First-principles data

amorphous SiO$_2$ surface with an OH density of 4.1 nm⁻², reaction O-H* + HfCl4 → O-HfCl3* + HCl (first ligand exchange), cell cross-section 1.45 nm² parallel to the surface / RPBE//r2SCAN+rVV10 (remark: not checked against measurements; one patch of a glass that a learned potential made; the reference surface relaxed to a lower form) / adsorption energy before reaction (negative if bound) 0.07 eV / reaction energy (from the separated reactants to the separated products) 0.23 eV / reaction energy (from the separated reactants to the adsorbed products, before desorption) 0.31 eV / desorption energy of the gaseous product -0.08 eV
bare Si(100), with buckled dimers (p(2×2)), etch step CH3F(g) → CH3 (on 1 Si) + F (on 1 Si) (CH3F breaking its C-F bond), 1.18 nm² cell / RPBE//r2SCAN+rVV10 (remark: not checked against measurements) / adsorption energy before reaction (negative if bound) 0.11 eV / reaction energy (from the separated reactants to the product) -3.09 eV